Sr2OTe in P4/nmm, No. 129 | r²SCAN | harmonic average of the effective mass of holes over crystal directions: 0.711 mₑ | median optical excitation energy: 5.967 eV
C8H6BrN3O2 in P-1, No. 2, +1.2% biaxial strain in the (001) plane | rVV10 | harmonic average of the effective mass of holes over crystal directions: 2.190 mₑ | strain energy per atom: 0.316 meV per atom | avg. in-plane stress (+ = tension): 0.365 GPa
C10H22Cl4Se2Sn in C2/c, No. 15, at 2 GPa | TM (remark: doubtful) | harmonic average of the effective mass of holes over crystal directions: 4.950 mₑ
C14H8Se2 in P21/c, No. 14 | rVV10 (remark: doubtful: two programs disagree under rVV10) | harmonic average of the effective mass of holes over crystal directions: 2.128 mₑ
Mg2Hg2ZnTe5 in I-4m2, No. 119, -1% biaxial strain in the (001) plane | vdW-DF-C09 | harmonic average of the effective mass of holes over crystal directions: 0.198 mₑ
Sr2SnH8 in C2/m, No. 12 | GGA-PBEsol (remark: doubtful) | harmonic average of the effective mass of holes over crystal directions: 3.353 mₑ
cubic perovskite strontium metasilicate, -1.5% biaxial strain in the (001) plane | HSE (remark: doubtful) | harmonic average of the effective mass of holes over crystal directions: 0.871 mₑ
La2O3 in Pnma, -1% biaxial strain in the (100) plane | r²SCAN | harmonic average of the effective mass of holes over crystal directions: 2.213 mₑ | strain energy per atom: 2.218 meV per atom | avg. in-plane stress (+ = tension): -2.102 GPa
MgCdZn4O6 in P3m1, No. 156 | GGA-PBEsol (remark: doubtful: the gap is so narrow that the bands may be inverted) | harmonic average of the effective mass of holes over crystal directions: 0.489 mₑ
CaAg2SnSe4 in I-42m, on the lattice of CaAg2SnS4 | r²SCAN (remark: doubtful) | harmonic average of the effective mass of holes over crystal directions: 0.564 mₑ
KPN2 in Fd-3m, No. 227 | r²SCAN (remark: doubtful) | harmonic average of the effective mass of holes over crystal directions: 0.708 mₑ
MgCdSSe in R3m, No. 160, on the lattice of MgZnSSe | GGA-PBEsol | harmonic average of the effective mass of holes over crystal directions: 0.409 mₑ